DFT results

| crystal | system | theory | remark | result |
|---|---|---|---|---|
| gaseous TiCl3(NC4H8) | name: trichloro(pyrrolidino)titanium | PBE0-D3(BJ)//ωB97X-D3(BJ) | not checked against measurements; the ion is at best metastable | adiabatic ionisation energy 8.29 eV |
| amorphous In-Ga-Zn oxide (In:Ga:Zn = 3:1:2) | O atom (bonded to 3 In and 1 Zn; 3.71 Å from the defect) at an O vacancy (charge +2; the missing O was bonded to 3 In and 1 Zn; nearest metals Zn at 1.9 Å, In at 1.9 Å, In at 2.6 Å, In at 2.9 Å and In at 3.0 Å) | DFT-r2SCAN | such values missed their lab check; a learned potential made the glass | ¹⁷O quadrupolar coupling constant C_Q -2.26 MHz; asymmetry η_Q of the quadrupole coupling tensor 0.39 |
| wurtzite AlN with Fe on 4.17% of the cation sites | stress-free, one quasi-random Al46Fe2N48 cell, single domain | DFT-r2SCAN | not checked against measurements | C11 399 GPa; C12 138 GPa; C13 108 GPa; C33 377 GPa; C44 119 GPa |
| AlMe2Cl adsorbed on hydroxylated MgO(111), with 13.1 bridging OH per nm² | coverage 1.09 per nm², intact | r2SCAN+rVV10 | not checked against measurements | adsorption energy with respect to 1/2 (AlMe2Cl)2(g) -1.34 eV |